First-principles data

## tetragonal TiSrO3 in #140, Cu on the Ti site (CuTi), charge -2, spin 1/2, about C1 symmetry, nucleus: Cu with 6 O at 1.98 to 2.11 Å, part of the defect and with the most spin
r2SCAN on HSE06 geometries results
remark: transition-metal guests' couplings missed their lab check; some of the distortion may be the host's own; the orbital term is left out, and may be large
⁶³Cu anisotropic HFCC T with A∥ = A_iso + 2T: 268 MHz

## C in Fd-3m, Cu on C's site, charge +1, spin 1, about C3v symmetry, nucleus: Cu with 7 C at 1.79 to 2.48 Å, part of the defect and with the most spin
HSE06 results
remark: transition-metal guests' couplings missed their lab check; the orbital term is left out, and may be large
⁶³Cu anisotropic HFCC T with A∥ = A_iso + 2T: -89.5 MHz

## zinc blende Si0.5Ge0.5, Cu on the Si site (CuSi), an ordered alloy, charge 0, spin 1/2, about Cs symmetry, nucleus: Cu with 4 Ge at 2.33 to 2.39 Å, part of the defect, 2.39 Å from the atom with the most spin
r2SCAN on HSE06 geometries results
remark: transition-metal guests' couplings missed their lab check; not the lowest state that a search found; not HSE06's ground state; probably depends on the cell's size; a mean over unlike nuclei or directions; sensitive to the k-mesh; rough, as it's sensitive to the k-mesh; the orbital term is left out, and may be large
⁶³Cu anisotropic HFCC T with A∥ = A_iso + 2T: 48.7 MHz

## anatase TiO2 in #141, Cu on the Ti site (CuTi), charge +1, spin 2, about Cs symmetry, nucleus: Cu with 6 O at 1.94 to 2.04 Å, part of the defect and with the most spin
PBEsol on HSE06 geometries results
remark: transition-metal guests' couplings missed their lab check; a lower, rearranged state exists; the orbital term is left out, and may be large
⁶³Cu anisotropic HFCC T with A∥ = A_iso + 2T: -4.49 MHz

## alpha-quartz SiO2 in P3221, Cu on Si's site, charge 0, spin 3/2, about C2 symmetry, nucleus: Cu with 4 O at 1.78 to 1.79 Å, part of the defect and with the most spin
HSE06 results
remark: transition-metal guests' couplings missed their lab check; the orbital term is left out, and may be large
⁶³Cu anisotropic HFCC T with A∥ = A_iso + 2T: 5.46 MHz

## ordered Hf0.5Zr0.5O2 in #7, Cu on the Hf site (CuHf), polar orthorhombic phase, Hf and Zr in alternate (001) planes, charge -1, spin 1, about C1 symmetry, nucleus: Cu with 5 O at 1.93 to 2.09 Å, part of the defect and with the most spin
HSE06 results
remark: transition-metal guests' couplings missed their lab check; the orbital term is left out, and may be large
⁶³Cu anisotropic HFCC T with A∥ = A_iso + 2T: 21.0 MHz

## wurtzite ZnO in P63mc, Cu on Zn's site next to a vacancy of Zn, charge -1, spin 1, about Cs symmetry, nucleus: Cu with 4 O at 1.82 to 1.93 Å, part of the defect and with the most spin
HSE06 results
remark: transition-metal guests' couplings missed their lab check; the orbital term is left out, and may be large
⁶³Cu anisotropic HFCC T with A∥ = A_iso + 2T: -34.7 MHz

## bixbyite In2O3 in #206, Cu on the In site (CuIn), charge 0, spin 1, on the In site with 6 O at a mean 2.18 Å, about S6 symmetry, nucleus: Cu with 6 O at 2.05 to 2.06 Å, part of the defect and with the most spin
r2SCAN on HSE06 geometries results
remark: transition-metal guests' couplings missed their lab check; the orbital term is left out, and may be large
⁶³Cu anisotropic HFCC T with A∥ = A_iso + 2T: -17.0 MHz